Calculated properties

Q: What does PBE0-D3(BJ)//ωB97X-D3(BJ) give for the gas-phase dissociative ionization e⁻ + Ni(MeCp) → Ni + MeCp⁺ + 2 e⁻ (remark: not checked against measurements; a ground state's spin is unsure)?
A: The thermochemical threshold energy at 0 K is 10.45 eV.

Q: What does PBE0-D3(BJ)//ωB97X-D3(BJ) give for the gas-phase dissociative electron attachment e⁻ + BMe2(SMe) → BMe(SMe)⁻ + CH3 (remark: not checked against measurements)?
A: The thermochemical threshold energy at 0 K is 3.87 eV.

Q: What does CCSD(T)//ωB97X-D3(BJ) give for the gas-phase dissociative ionization e⁻ + ZnMeBr → ZnBr⁺ + CH3 + 2 e⁻ (remark: not checked against measurements)?
A: The thermochemical threshold energy at 0 K is 11.88 eV.

Task: estimate the CCSD(T)//ωB97X-D3(BJ) result for the gas-phase dissociative ionization e⁻ + NEt2 → NEt + C2H5⁺ + 2 e⁻ (parent molecule: diethylaminyl radical) (remark: not checked against measurements).
Answer: thermochemical threshold energy at 0 K 11.21 eV

Task: estimate the B2GP-PLYP-D3(BJ)//ωB97X-D3(BJ) result for the gas-phase dissociative ionization e⁻ + InH3(CO) → InH3⁺ (as loosely held pieces) + CO + 2 e⁻ (remark: not checked against measurements).
Answer: thermochemical threshold energy at 0 K 9.73 eV

Task: estimate the CCSD(T)//ωB97X-D3(BJ) result for the gas-phase dissociative electron attachment e⁻ + S(OH)(OiPr) → S(OH)⁻ + OiPr (remark: not checked against measurements).
Answer: thermochemical threshold energy at 0 K 1.26 eV

Task: estimate the PBE0-D3(BJ)//ωB97X-D3(BJ) result for the gas-phase dissociative ionization e⁻ + Mo(iPr)F5 → Mo(iPr)F4 + F⁺ + 2 e⁻ (remark: not checked against measurements).
Answer: thermochemical threshold energy at 0 K 20.70 eV

Task: estimate the ωB97M-V//ωB97X-D3(BJ) result for the gas-phase electron-impact dissociative ionization ZrH2Cl + e⁻ → H⁺ + ZrHCl + 2e⁻ (remark: not checked against measurements; a structure keeps a stray imaginary mode).
Answer: thermochemical threshold energy at 0 K 16.59 eV

Task: estimate the ωB97M-V//ωB97X-D3(BJ) result for the gas-phase dissociative electron attachment e⁻ + SbMe → Sb + CH3⁻ (remark: not checked against measurements).
Answer: thermochemical threshold energy at 0 K 2.07 eV

Task: estimate the B2GP-PLYP-D3(BJ)//ωB97X-D3(BJ) result for the gas-phase dissociative ionization e⁻ + MnBr(CO)3 → MnBr(CO)2⁺ + CO + 2 e⁻ (remark: not checked against measurements).
Answer: thermochemical threshold energy at 0 K 8.44 eV

Q: What does ωB97M-V//ωB97X-D3(BJ) give for the loss of Cl⁻ from CHClBrI on gas-phase electron attachment to leave neutral CHBrI (remark: not checked against measurements)?
A: The thermochemical threshold energy at 0 K is -0.40 eV.

Task: estimate the r²SCAN-D4//ωB97X-D3(BJ) result for the gas-phase dissociative electron attachment e⁻ + SiH3Me → SiH2Me⁻ + H (remark: not checked against measurements).
Answer: thermochemical threshold energy at 0 K 2.77 eV

Q: What does r²SCAN-D4//ωB97X-D3(BJ) give for dissociative electron attachment to gas-phase WF4Cl2 yielding WF4Cl⁻ + Cl (remark: not checked against measurements)?
A: The thermochemical threshold energy at 0 K is 1.07 eV.

Q: What does B2GP-PLYP-D3(BJ)//ωB97X-D3(BJ) give for the gas-phase ion-pair formation e⁻ + SiMe2(NH2) → SiMe(NH2)⁺ + CH3⁻ + e⁻ (remark: not checked against measurements)?
A: The thermochemical threshold energy at 0 K is 9.92 eV.

Task: estimate the B2GP-PLYP-D3(BJ)//ωB97X-D3(BJ) result for the gas-phase dissociative ionization e⁻ + AlMe(NHtBu) → Al(NHtBu)⁺ + CH3 + 2 e⁻ (remark: not checked against measurements).
Answer: thermochemical threshold energy at 0 K 9.40 eV

Q: What does CCSD(T)//ωB97X-D3(BJ) give for the gas-phase dissociative ionization e⁻ + 1,3-C4F6 → C2F3⁺ + C2F3 + 2 e⁻ (parent molecule: hexafluoro-1,3-butadiene) (remark: a ground state's spin is unsure)?
A: The thermochemical threshold energy at 0 K is 15.54 eV.

Task: estimate the ωB97M-V//ωB97X-D3(BJ) result for the gas-phase dissociative electron attachment e⁻ + WOCl4(AsH3) → WOCl3(AsH3) + Cl⁻ (remark: not checked against measurements).
Answer: thermochemical threshold energy at 0 K -1.18 eV

Q: What does B2GP-PLYP-D3(BJ)//ωB97X-D3(BJ) give for the gas-phase dissociative electron attachment e⁻ + MoO(OH)2 → Mo(OH)2 + O⁻ (remark: not checked against measurements; a ground state's spin is unsure)?
A: The thermochemical threshold energy at 0 K is 5.53 eV.

Q: What does PBE0-D3(BJ)//ωB97X-D3(BJ) give for the gas-phase DI channel e⁻ + CClBr2I → 2e⁻ + CClBrI⁺ + Br?
A: The thermochemical threshold energy at 0 K is 9.89 eV.

Q: What does r²SCAN-D4//ωB97X-D3(BJ) give for dissociative ionization of gaseous IrBr(CO)3 to IrBr(CO)2⁺ + CO + 2e⁻ by electron impact (remark: not checked against measurements)?
A: The thermochemical threshold energy at 0 K is 10.87 eV.

Q: What does B2GP-PLYP-D3(BJ)//ωB97X-D3(BJ) give for dissociative electron attachment to gas-phase SiH3O yielding Si(O)H2⁻ + H (parent molecule: siloxy radical) (remark: not checked against measurements)?
A: The thermochemical threshold energy at 0 K is 0.41 eV.

Q: What does CCSD(T)//ωB97X-D3(BJ) give for the gas-phase dissociative electron attachment e⁻ + ReO2H → ReO2 + H⁻ (remark: not checked against measurements; a ground state's spin is unsure)?
A: The thermochemical threshold energy at 0 K is 2.53 eV.

Task: estimate the PBE0-D3(BJ)//ωB97X-D3(BJ) result for the gas-phase dissociative ionization e⁻ + SnF2(NH2) → SnF2 + NH2⁺ + 2 e⁻ (remark: not checked against measurements).
Answer: thermochemical threshold energy at 0 K 12.18 eV

Task: estimate the r²SCAN-D4//ωB97X-D3(BJ) result for the gas-phase dissociative electron attachment e⁻ + Mg(NMe2)(OH) → Mg(NMe2)⁻ + OH (remark: not checked against measurements).
Answer: thermochemical threshold energy at 0 K 3.38 eV

Q: What does CCSD(T)//ωB97X-D3(BJ) give for the gas-phase dissociative ionization e⁻ + LuH2 → LuH + H⁺ + 2 e⁻ (remark: not checked against measurements)?
A: The thermochemical threshold energy at 0 K is 15.76 eV.

Task: estimate the ωB97M-V//ωB97X-D3(BJ) result for dissociative electron attachment to gas-phase WCl(OH) yielding W(OH)⁻ + Cl (remark: not checked against measurements; a ground state's spin is unsure).
Answer: thermochemical threshold energy at 0 K 4.09 eV

Task: estimate the r²SCAN-D4//ωB97X-D3(BJ) result for the gas-phase dissociative ionization e⁻ + MgH(NH2) → Mg(NH2)⁺ + H + 2 e⁻ (remark: not checked against measurements).
Answer: thermochemical threshold energy at 0 K 10.03 eV

Task: estimate the ωB97M-V//ωB97X-D3(BJ) result for dissociative ionization of gaseous Ge(NCO)4 to Ge(NCO)3⁺ + NCO + 2e⁻ by electron impact (remark: not checked against measurements).
Answer: thermochemical threshold energy at 0 K 12.14 eV

Q: What does ωB97M-V//ωB97X-D3(BJ) give for the gas-phase dissociative ionization e⁻ + ZrCp(NMe2) → Zr(NMe2)⁺ (rearranged) + Cp + 2 e⁻ (remark: not checked against measurements)?
A: The thermochemical threshold energy at 0 K is 10.11 eV.

Task: estimate the r²SCAN-D4//ωB97X-D3(BJ) result for the gas-phase dissociative electron attachment e⁻ + SeHMe → SeH + CH3⁻ (remark: not checked against measurements).
Answer: thermochemical threshold energy at 0 K 2.61 eV

Q: What does ωB97M-V//ωB97X-D3(BJ) give for the gas-phase ion-pair formation e⁻ + OF → O⁺ + F⁻ + e⁻ (remark: not checked against measurements; unsure, as CCSD(T) disagrees)?
A: The thermochemical threshold energy at 0 K is 12.74 eV.

Q: What does B2GP-PLYP-D3(BJ)//ωB97X-D3(BJ) give for the gas-phase electron-impact dissociative ionization MoH2F3 + e⁻ → H⁺ + MoHF3 + 2e⁻ (remark: not checked against measurements)?
A: The thermochemical threshold energy at 0 K is 15.24 eV.